Task: estimate the PET-MAD-S 1.6 (machine-learned potential) result for monoclinic Sc₈Te₇Se₅ [Pm].
Answer: bulk modulus 50 GPa

Task: estimate the hybrid DFT (HSE06) result for a (110)-oriented orthorhombic GaCu₂AgS₄ surface [Pmn2₁] (d_slab = 9.7 Å) (remark: doubtful: it includes the strain energy of another functional's geometry).
Answer: surface energy 0.22 J/m²